Computed values

r²SCAN predicts that AgAuS₂ [C2/m] has a volume of 21.1 Å³ per atom.
MACE-MPA-0 (machine-learned potential) gives Ti₂NbNi₃Cu₃Al₃ [Imm2] a volume of 13.4 Å³ per atom.
r²SCAN gives Ti6V6MnCu2 [Fmmm] a volume of 14.2 Å³ per atom.
optB88-vdW gives Cs₂TaBr₂Cl₂I₂ [Fmmm] a volume of 35.6 Å³ per atom.